Computed values

r²SCAN+D3(BJ) predicts that La4Ba3O9 [No. 155] has a mean electron effective mass of 0.64 m_e.

BEEF-vdW predicts that Ti2HgBr4 [C2/m] (remark: doubtful: the gap is so narrow that the bands may be inverted) has a mean electron effective mass of 2.10 m_e.

rVV10 gives ordered YSBr0.5I0.5 [No. 25] a mean electron effective mass of 0.72 m_e.

r2SCAN predicts that AlGaTlP3 [No. 156] has a mean electron effective mass of 0.10 m_e.

LDA gives Mg2Cd2Zn2Te5S [C2] a mean electron effective mass of 0.10 m_e.

revTPSS gives Au3La3SbP2H3 [No. 146] (remark: doubtful: the gap is so narrow that the bands may be inverted) a mean electron effective mass of 0.18 m_e.

LDA predicts that YLuO3 [No. 10] (remark: doubtful) has a mean electron effective mass of 0.57 m_e.

optPBE-vdW gives CuYSrSe3 [No. 63] a mean electron effective mass of 0.67 m_e.

r2SCAN predicts that Cd2YPO6 [No. 148] has a mean electron effective mass of 0.34 m_e.

r2SCAN predicts that Ga4In3PAs6 [No. 8] has a mean electron effective mass of 0.04 m_e.

LDA gives TlCsBr2 [No. 166] a mean electron effective mass of 0.44 m_e.

r2SCAN gives Mg2HgBeTe4 [No. 160] a mean electron effective mass of 0.14 m_e.

r²SCAN+rVV10 predicts that BiRa4P3H4 [No. 160] has a mean electron effective mass of 0.49 m_e.

r2SCAN predicts that ordered CuAlSe0.5S1.5 [No. 5] has a mean electron effective mass of 0.25 m_e.

HSE06+D3(BJ) gives CaZnAsCl [R-3m] a mean electron effective mass of 0.18 m_e.

HLE16 predicts that AlCd2LiSe4 [No. 82] has a mean electron effective mass of 0.28 m_e.

PBEsol gives ScLiO2 [No. 122] a mean electron effective mass of 0.99 m_e.

HSE06 gives ordered Cs0.5Rb0.5HI2 [No. 97] a mean electron effective mass of 0.32 m_e.

r2SCAN predicts that Fr2SeS2 [No. 36] has a mean electron effective mass of 0.62 m_e.

MS2 predicts that ordered Ga0.5Al0.5P0.5Sb0.5 [No. 26] has a mean electron effective mass of 0.19 m_e.

PBEsol gives BeZnSi2SbP3 [P1] a mean electron effective mass of 0.31 m_e.

r2SCAN gives Ca3Ga2As4 [C2/c] a mean electron effective mass of 0.36 m_e.

PBEsol gives ordered Na0.75Li1.25Te [No. 215] a mean electron effective mass of 0.24 m_e.

rVV10 gives PtK2F4 [No. 123] a mean electron effective mass of 1.87 m_e.